Simulation summary

We ran r2SCAN+U+rVV10 on BeCuO2 (space group P42/mmc, no. 131) and found that its largest site-resolved magnetic moment is 0.65 Bohr magnetons, its J_s is 0.00 T and its energy advantage of parallel spin alignment over the best alternative arrangement is -11 meV per magnetic atom.
We ran r2SCAN+U on CuSc2GaO6 (space group C2/m) and found that its ΔE_f is -2.69 eV/atom.